Calculated properties

[DFT-PBEsol] ZnSiO3 (R3c): average high-frequency dielectric constant = 4.064, mean long-wavelength refractive index = 2.016, refractive index difference n_e − n_o = -0.028; vs lab value: ZnSiO3 (amorphous): refractive index 1.65 (at 589 nm)
[AM05] CdCa2O3 (Immm) (remark: doubtful): average high-frequency dielectric constant = 4.868, mean long-wavelength refractive index = 2.206